Task: estimate the r2SCAN+rVV10 result for titanium diantimonide (101) [I4/mcm] on a sodium telluride (110) [Fm-3m] substrate (remark: this method failed a lab check: work of separation).
Answer: interface separation energy 0.667 J m⁻²

Q: What does r2SCAN+rVV10 give for Fm-3m Pt(100) on P63mc BeO(10-10), fit 4?
A: The minimum interfacial distance is 2.14 Å and the interface dipole potential step ΔV is 1.18 eV.

Task: estimate the r2SCAN+rVV10 result for Cmce Ga(111) on P-1 In4Sn3O12(100).
Answer: minimum interfacial distance 1.90 Å and interface dipole potential step ΔV -0.283 eV

Task: estimate the DFT-r2SCAN result for AlRe6Si5Zr6 (P-62m, no. 189).
Answer: total magnetic moment per atom 0.00 μB/atom

Task: estimate the r2SCAN+rVV10 result for rubidium calcium fluoride (100) [Pm-3m] on a tin monoxide (001) [P4/nmm] substrate.
Answer: interface separation energy 0.226 J m⁻², minimum interfacial distance 3.28 Å and interface dipole potential step ΔV -0.299 eV

Q: What does r2SCAN+rVV10 give for zinc selenide (110) [F-43m] on a zinc gallate (100) [Fd-3m] substrate, fit 3?
A: The minimum interfacial distance is 1.85 Å.

Q: What does r2SCAN+rVV10 with HSE06 band edges give for the zinc telluride (100) [F-43m]/silicon (100) [Fd-3m] interface?
A: The valence band discontinuity ΔEv (positive if higher in ZnTe) is -0.574 eV and the conduction band discontinuity ΔEc (positive if higher in ZnTe) is 0.344 eV.
In the lab, the interface of Si with ZnTe shows a valence band offset of 0.85 eV (Si's edge is the higher) and a conduction band offset of 0.3 eV (in size, amorphous Si on cleaved ZnTe, photoemission).

Task: estimate the r2SCAN+rVV10 result for niobium disilicide (10-11) [P6_222] on an aluminum nitride (10-10) [P6_3mc] substrate (remark: this method failed a lab check: work of separation).
Answer: interface separation energy 2.05 J m⁻²

Q: What does r2SCAN+rVV10 give for nickel antimonide (0001) [P6_3/mmc] on a zinc sulfide (111)B [F-43m] substrate, fit 4?
A: The minimum interfacial distance is 2.17 Å and the interface dipole potential step ΔV is 0.651 eV.

Q: What does r2SCAN+rVV10 with HSE06 band edges give for the manganese(II) fluoride (110) [P4_2/mnm]/AgCd2GaS4 (100) [Pmn2_1] interface?
A: The valence band discontinuity ΔEv (positive if higher in MnF2) is -0.646 eV and the conduction band discontinuity ΔEc (positive if higher in MnF2) is 1.95 eV.

Task: estimate the r2SCAN+rVV10 result for strontium telluride (100) [Fm-3m] on a lanthanum aluminate (100) [Pm-3m] substrate.
Answer: interface separation energy 0.826 J m⁻², minimum interfacial distance 2.24 Å and interface dipole potential step ΔV 0.358 eV

Q: What does DFT-HSE06 give for Ba2O6SnTi (Fm-3m, no. 225)?
A: The theoretical E_gap is 4.49 eV.